First-principles data

[ωB97X-D3(BJ)] gaseous Ti(NMe2)3(OSiH3)⁻, doublet, anion of: tris(dimethylamido)(siloxo)titanium: shortest Ti-N distance (center to ligand) = 1.974 Å, longest Ti-N distance (center to ligand) = 1.986 Å, Ti-O distance = 1.954 Å, smallest N-Ti-N angle = 108 degrees, largest N-Ti-N angle = 111 degrees, smallest N-Ti-O angle = 104 degrees
[ωB97X-D3(BJ)] gaseous Ti(NHMe)(NMe2)3, name: tris(dimethylamido)(methylamido)titanium: shortest Ti-N distance (center to ligand) = 1.889 Å, longest Ti-N distance (center to ligand) = 1.913 Å, smallest N-Ti-N angle = 106 degrees, largest N-Ti-N angle = 112 degrees